{"compound": "hydroxylated monoclinic HfO2(-111) surface (2.3 terminal OH/nm², 2.3 bridging OH/nm²)", "system": "surface Hf atom (bonded to 6 O, and to O of the adsorbate; 1.8 Å below the adsorbate-free surface's top heavy atom) beside intact adsorbed H2O, adsorption density 0.76 nm⁻²", "method": "r²SCAN on r²SCAN+rVV10 geometries", "net Bader charge of the hafnium atom in the ground state [e]": 2.67, "Bader charge on core-ionised Hf, counting the hole's positive charge [e]": 2.81}